- LiInF3, (001) film, about 13 Å thick (on the ordered crystal's own axes), with Ga for the outermost In: GGA-PBEsol mean distance to the closest neighbouring atom 1.901 Å, out-of-plane distance between the outermost atoms 11.57 Å, nearest-neighbour distance from a substitution site to the rest of the slab 1.803 Å
- Ga₂Al₂NP₃ (11-20) (R3m, #160), 9.2 Å thick layer: r²SCAN mean distance to the closest neighbouring atom 2.140 Å, height difference between the highest and lowest nuclei in the film 8.226 Å, minimum distance between any two atoms 1.801 Å
- Mg₄Pd₅Bi (101) (P4/mmm, #123), 9.5 Å thick layer: r²SCAN mean distance to the closest neighbouring atom 2.674 Å, height difference between the highest and lowest nuclei in the film 8.596 Å, minimum distance between any two atoms 2.590 Å
- Zn₂SnAs₃ (010) (Cc, #9), 12.2 Å thick layer: r²SCAN mean distance to the closest neighbouring atom 2.451 Å, height difference between the highest and lowest nuclei in the film 10.88 Å, minimum distance between any two atoms 2.388 Å
- RhPd₂In₆ (11-20) (P-3m1, #164), 6.7 Å thick layer: r²SCAN mean distance to the closest neighbouring atom 2.709 Å, height difference between the highest and lowest nuclei in the film 4.722 Å, minimum distance between any two atoms 2.678 Å
- W₂MoS₄Te₂ (Cm, #8), freestanding sheet, 1-layer: HSE06+D3 mean distance to the closest neighbouring atom 2.456 Å, out-of-plane distance between the outermost atoms 3.521 Å, lattice parameter along the a axis 3.259 Å, b lattice parameter 16.82 Å
- Ba₂Se₃ (010) (P-1, #2), 19.6 Å thick layer: HSE06 mean distance to the closest neighbouring atom 2.870 Å, height difference between the highest and lowest nuclei in the film 18.35 Å, minimum distance between any two atoms 2.430 Å
- Cu₅Sb, (010)-cut slab, thickness ~8 Å, Pb replacing the outermost Sb atoms: GGA-PBEsol mean distance to the closest neighbouring atom 2.500 Å, out-of-plane distance between the outermost atoms 6.793 Å, nearest-neighbour distance from a substitution site to the rest of the slab 2.720 Å
- YNi₄P₂ (001) (P4₂/mnm, #136), 5.3 Å thick layer: r²SCAN mean distance to the closest neighbouring atom 2.294 Å, height difference between the highest and lowest nuclei in the film 3.800 Å, minimum distance between any two atoms 2.194 Å
- Sb₆SSe₃Te₅ (Cm, #8), freestanding sheet, layer count 2: HSE06+D3 mean distance to the closest neighbouring atom 2.800 Å, out-of-plane distance between the outermost atoms 17.45 Å, average spacing between adjacent layers 10.12 Å
- CaZnAsCl (R-3m, #166), freestanding sheet, layer count 2: HSE06+D3 mean distance to the closest neighbouring atom 2.630 Å
- Ag₃Al₅ (010) (Cm, #8), 5.8 Å thick layer: r²SCAN mean distance to the closest neighbouring atom 2.662 Å, height difference between the highest and lowest nuclei in the film 4.418 Å, minimum distance between any two atoms 2.610 Å